Q: What does r2SCAN+rVV10 give for the reaction Si-O + NH3 → Si-NH2 + H-O of one molecule with one Si-O bond in Zn2SiO4 glass (at one 1.63 Å bond picked as typical, with the attacked Si bonded to 4 O, and the leaving O to 1 Si and 2 Zn at angles of 124° and 129° to the bond) (remark: a learned potential made the glass; other bonds change too; the attacked bond doesn't fully break; counted from a lower form of the glass)?
A: The zero-point correction to the transition-state energy (relative to the free gas and the empty glass) is 0.06 eV and the zero-point correction to the reaction energy (from the free gas and the empty glass) is 0.14 eV.

Task: estimate the r2SCAN+rVV10 result for the reaction Ge-Se + NH3 → Ge-NH2 + H-Se of one molecule with one Ge-Se bond in GeSe glass (at one 2.51 Å bond picked for a low product, with the attacked Ge bonded to 3 Se, and the leaving Se to 2 Ge at an angle of 101° to the bond) (remark: a learned potential made the glass; the attacked bond doesn't fully break).
Answer: zero-point correction to the transition-state energy (relative to the free gas and the empty glass) -0.07 eV

Task: estimate the r2SCAN+rVV10 result for the reaction W-O + HBr → W-Br + H-O of one molecule with one W-O bond in amorphous WO3 (at one 1.91 Å bond picked as typical, with the attacked W bonded to 5 O, and the leaving O to 2 W at an angle of 108° to the bond) (remark: a learned potential made the glass; its cells are open ones, with large voids; the attacked bond doesn't fully break).
Answer: zero-point correction to the transition-state energy (relative to the free gas and the empty glass) -0.01 eV and zero-point correction to the reaction energy (from the free gas and the empty glass) 0.15 eV

Task: estimate the r2SCAN+rVV10 result for the reaction SiH2(g) + Cl* → SiH2Cl* (insertion in a surface bond) at a surface Sn atom next to Ge on Cl-covered Ge(001)-2×1 (2.56 nm² cell) (remark: a structure isn't fully relaxed).
Answer: zero-point correction to the transition-state energy (relative to the separated reactants) 0.16 eV, zero-point correction to the adsorption energy before reaction 0.17 eV and zero-point correction to the reaction energy (from the separated reactants to the product) 0.18 eV

Task: estimate the r2SCAN+rVV10 result for the reaction Zr-O + H2S → Zr-SH + H-O of one molecule with one Zr-O bond in ZrO2 glass (at one 2.23 Å bond picked for a low transition state, with the attacked Zr bonded to 6 O, and the leaving O to 4 Zr at angles of 96°, 100° and 121° to the bond) (remark: a learned potential made the glass; other bonds change too; the attacked bond doesn't fully break).
Answer: zero-point correction to the transition-state energy (relative to the free gas and the empty glass) 0.04 eV and zero-point correction to the reaction energy (from the free gas and the empty glass) 0.15 eV